Calculated properties

B on N's site in Ca3BN3 (space group P4/mmm) (site 2g at 0 0 0.33, in the growth that favours it most) was studied in r2SCAN with HSE06 band edges (remark: further charges may be stable), where its formation energy (charge -1, Fermi level at VBM) equals 3.02 eV and its formation energy (charge -2, Fermi level at VBM) equals 3.75 eV. Interstitial Zr in 1T-ZrS2 (space group P-3m1) (in the growth that favours it most) was studied in r2SCAN+rVV10 with HSE06 band edges (remark: further charges may be stable), where its formation energy (charge +4, Fermi level at VBM) equals -5.54 eV, its formation energy (charge +3, Fermi level at VBM) equals -3.88 eV, its formation energy (charge +2, Fermi level at VBM) equals -2.25 eV and its formation energy (charge +1, Fermi level at VBM) equals -0.66 eV. Within r2SCAN with HSE06 band edges, a germanium-site vacancy in Ge2N6Sr5 (space group C2/c) (in equilibrium with the phases into which the crystal would decompose) is found to have a formation energy (charge +2, Fermi level at VBM) of -0.77 eV, a formation energy (charge 0, Fermi level at VBM) of 2.84 eV, a formation energy (charge -1, Fermi level at VBM) of 4.85 eV, a formation energy (charge -3, Fermi level at VBM) of 9.62 eV and a formation energy (charge -4, Fermi level at VBM) of 11.86 eV. Interstitial O in 2H-WSe2 (space group P63/mmc) (in the growth that favours it most) was studied in r2SCAN+rVV10 with HSE06 band edges (remark: further charges may be stable), where its formation energy (charge 0, Fermi level at VBM) equals 2.18 eV and its formation energy (charge -2, Fermi level at VBM) equals 5.78 eV.